formula	case	method	remark	quadrupole coupling C_Q of ¹¹⁵In [MHz]
amorphous InGaZnO4 of low density (5.53 g/cm³)	In atom (bonded to 5 O; 2.84 Å from the defect) at interstitial H (charge -1; as a hydroxyl; nearest metals Ga at 2.4 Å, In at 2.6 Å, In at 2.8 Å, Ga at 2.8 Å and In at 2.8 Å)	HSE06 on r²SCAN geometries	such values missed their lab check, which had only other elements; a learned potential made the glass; the structure isn't a minimum in HSE06; metals trap two of the electrons, and in HSE06 such forms are almost never as stable as charge +1; includes a lasting rearrangement of the glass	277